First-principles data

Al2SbAs in P4/mmm (ε_[110] = +2.4%, uniaxial) was studied in PBEsol, where its density of states within about 0.2 eV of the Fermi level equals 0.510 states/eV per atom, its mean Fermi velocity equals 6.223 10⁵ m/s and its uniaxial stress, positive in tension equals 2.904 GPa.
Within HSE06, Mg6IrRh2Cu3 in C2/m (at 3 GPa) is found to have a density of states within about 0.4 eV of the Fermi level of 0.263 states/eV per atom.
Within PBEsol, ZnGePAs in R3m is found to have a formation energy of -0.13 eV/atom.
Within HISS+SOC, Ca6SnSe2S6 in Fm-3m is found to have a theoretical smallest direct gap of 2.546 eV, a hole mass (harmonic mean over directions) of 0.554 m_e, a shear modulus (Hill average) of 34.41 GPa, a Young's modulus (Hill average) of 84.59 GPa, an elastic constant C11 of 110.2 GPa and an elastic constant C12 of 22.91 GPa.
Within PBEsol, Na2Mg2PAs in P4mm is found to have a theoretical smallest direct gap of 1.278 eV.
CaFeMnGe2 in I-4m2 was studied in HSE06, where its magnetic moment equals 1.43 μB/atom.
Within SCAN, Al4N3P in Cm is found to have a hole mass (harmonic mean over directions) of 0.402 m_e.
Within rMS-RPBEl, PdAl4Si in R-3m is found to have a density of states within about 0.2 eV of the Fermi level of 0.309 states/eV per atom.
Within r²SCAN, Mn2InSn in P4/mmm (remark: not the ground state; doubtful) is found to have a lowest optical phonon at the zone centre (negative if imaginary) of 62.37 cm⁻¹.
Within AM05, AlInSe2 in P4/mmm is found to have a volume of 22.4 Å³/atom.
TaIr in Pnma was studied in rev-vdW-DF2, where its formation energy equals -0.58 eV/atom.
In2Ga2AlP5 in I-4m2 was studied in PET-OMat-S (machine-learned potential), where its shear modulus (Hill average) equals 38.96 GPa, its Young's modulus (Hill average) equals 98.48 GPa, its elastic constant C11 equals 128.1 GPa, its elastic constant C12 equals 27.35 GPa, its elastic constant C13 equals 52.18 GPa and its elastic constant C33 equals 105.9 GPa.
Within PBEsol, Rb2KTlI4 in P2/m (ε = +2.4% along [100], all other strain components zero) (remark: without LO-TO splitting) is found to have a highest zone-center phonon of 106 cm-1.
Within HSE06, TiPt4Al3 in I4/mmm (at the lattice parameters of TiRu4Al3) is found to have a density of states within about 0.2 eV of the Fermi level of 0.291 states/eV per atom.
Within PBEsol, Sr2CaSe3 in P-3m1 is found to have a hole mass (harmonic mean over directions) of 0.390 m_e, a shear modulus (Hill average) of 30.54 GPa, a Young's modulus (Hill average) of 75.41 GPa, an elastic constant C11 of 85.33 GPa and an elastic constant C12 of 24.48 GPa.
Within TPSS, W2RuPt in P4/mmm (remark: doubtful: it includes the strain energy of another functional's geometry) is found to have a formation energy of -0.15 eV/atom.